DFT results

At the SCAN level, trigonal SnPbSi2Ge4 [P3m1] (periodic 2/2 multilayer) (remark: doubtful: it includes the strain energy of another functional's geometry) shows an energy of formation of 0.18 eV/atom. According to GGA-PBEsol, tetragonal HgAl2S4 [I-4] (remark: doubtful) has a hole mass (harmonic mean over directions) of 0.511 m_e. According to DFT-LDA, hexagonal BaP2 [P6/mmm] has a density of states within about 0.4 eV of the Fermi level of 0.444 states/eV per atom. According to r2SCAN+D3(BJ), an isolated sheet of InGaSeTe (bilayer, 0° twist, Se atop Te) (remark: doubtful) has an electron affinity of 4.42 eV.